DFT results

reaction Hacac* → acac* + H* on Al/Ir-terminated IrAl(110), Hacac: acetylacetone (enol), acac: acetylacetonate by harmonic transition-state theory on rev-vdW-DF2 (remark: this method missed its lab check on barriers) → log10 of the forward rate constant in s⁻¹ (200 °C) 11.4, log10 of the forward rate constant in s⁻¹ (300 °C) 11.7, log10 of the forward rate constant in s⁻¹ (400 °C) 11.8, log10 of the backward rate constant in s⁻¹ (300 °C, per site at unit coverages) 5.2, log10 of the reaction probability per collision from the gas (300 °C) 0.0
amorphous mixed oxide of indium, gallium and zinc in the atomic proportions 4:2:3, O atom (of a hydroxyl; neighbours Ga at 1.95 Å (which has 4 O), Zn at 2.02 Å (4 O), Zn at 2.25 Å (5 O); H at 0.979 Å; 0.98 Å from the defect) at interstitial H (charge -1; as a hydroxyl; nearest metals Ga at 2.3 Å, Zn at 2.5 Å, Zn at 2.5 Å, Zn at 2.5 Å and Ga at 2.6 Å) by HSE06 on r2SCAN geometries (remark: such values missed their lab check; a learned potential made the glass; it may ionize in a larger cell; metals trap two of the electrons, and in HSE06 such forms are almost never as stable as charge +1; the sign means little, as η is near 1) → quadrupole coupling C_Q of ¹⁷O 4.75 MHz, field-gradient asymmetry η 0.81